Simulation summary

We ran GAM on Sr4Ag in Fdd2 (remark: doubtful: it includes the strain energy of another functional's geometry) and found that its formation energy per atom is 0.1 eV/atom.

We ran HSEsol on a (100)-oriented Mn2Hg5 surface in P4/mbm (14.6 Å thick film) and found that its vacuum work function is 4.2 eV.

We ran LDA on a neutral carbon vacancy (V_C) (site 1 of 2) in C3N in Cmmm (supercell of 32 atoms) (remark: doubtful: the moment doesn't fit the electron count, so bands are partly filled on this k-mesh) and found that its calculated ε(lowest unoccupied) − ε(highest occupied) is 0.000 eV.

We ran r2SCAN on bromine at the selenium position (Br_Se) (4-fold site) in Chevrel-phase Mo6BiSe8 (1 out of 16) (remark: doubtful: the cells may differ in a second way, such as a distortion that only some of them made, so their differences needn't come from the stated change) and found that its substitution energy is -0.1 eV.

We ran r2SCAN+rVV10 on a (100)-oriented melilite-type Ba2CuGe2O7 surface (4.2 Å thick film) and found that its surface energy γ is 0.9 J/m2.

We ran r2SCAN on ordered Hg0.75Zn0.125Cd0.125Te in P1 and found that its formation energy per atom is -0.3 eV/atom.

When bismuth at the germanium position (Bi_Ge) (next to 3 Se and 3 Te) in ordered Sn0.5Ge0.5Se0.25Te0.75 in R3m (1 out of 8) is calculated with rev-vdW-DF2 (remark: doubtful: it includes the strain energy of another functional's geometry), the substitution energy is 0.4 eV.

We ran rev-vdW-DF2 on a neutral tellurium-on-selenium antisite (Te_Se) (site 2 of 3) in ordered HfS0.75Se0.75Te0.5 in P1 (supercell of 24 atoms) and found that its D(E) averaged from about 0.4 eV below to about 0.4 eV above EF is 0.198 states/eV per atom.